First-principles data

Ag6ZnTl (space group P4/mmm) / GGA-PBEsol / calculated band gap: 0.00 eV
VMn3N (space group Pm-3m) / SevenNet-l3i5 (machine-learned potential) / bulk modulus: 153 GPa
LaBiAl2O6 (space group I-42m), -0.75% uniaxial strain along [100] / GGA-PBEsol / calculated smallest direct gap: 2.616 eV
monoclinic InLiMoO$_4$ (space group Cm) / r²SCAN / calculated smallest direct gap: 2.608 eV
trigonal VZrTiN$_3$ (space group P3m1), +1.5% shear strain between [11-20] and [0001] / MACE-MPA-0 (machine-learned potential) / energy relative to the unstrained cell: 0.962 meV/atom / shear stress: 2.035 GPa
trigonal selenium (space group P3$_1$21), +1% biaxial strain in the (0001) plane / PBE+D3(BJ) / lowest optical phonon at the zone centre (negative if imaginary): 122.9 cm⁻¹
orthorhombic RbAg$_2$I$_3$ (space group Cmcm) / SevenNet-0 (machine-learned potential) (remark: without LO-TO splitting) / top optical phonon: 123 cm⁻¹
Ir3PdGeSi3 (space group Pm) / DFT-LDA / density of states within about 0.2 eV of the Fermi level: 0.239 states/eV per atom
Ag2CaSiO4 (space group I-42m) / r²SCAN / calculated band gap: 0.38 eV
orthorhombic Ga$_3$Al$_2$As$_2$Sb$_3$ (space group Imm2) / WC / mean electron mass: 0.04 electron masses
monoclinic SnHgSeTe (space group Pm), +1.6% biaxial strain in the (100) plane / rVV10 / volume: 29.9 Å³ per atom
SbGaSe$_2$Te, two-dimensional structure / GGA-PBEsol / lattice constant a: 3.910 Å / mean distance to the nearest neighbour: 2.747 Å / height between the outermost atoms: 6.566 Å / shortest distance from Sb to its first shell of neighbours: 2.911 Å / longest distance from Sb to its first shell of neighbours: 2.925 Å
Cu2InScO4 (space group P2/m) / DFT-LDA / lowest optical phonon at the zone centre (negative if imaginary): 28.64 cm⁻¹
hexagonal WMoSe$_4$ (space group P$\bar{6}$m2), +0.8% biaxial strain in the (0001) plane / DFT-LDA / hole mass (harmonic mean over directions): 0.832 m_e / energy relative to the unstrained cell: 1.637 meV/atom / mean in-plane stress, positive in tension: 1.877 GPa
trigonal Hf$_2$TiO$_6$ (space group P$\bar{3}$m1) / r²SCAN (remark: doubtful: it includes the strain energy of another functional's geometry) / energy of formation: -3.57 eV per atom
TiSi2O6 (space group C2), +0.8% biaxial strain in the (001) plane / GGA-PBEsol / energy relative to the unstrained cell: 0.094 meV/atom / mean in-plane stress, positive in tension: 0.477 GPa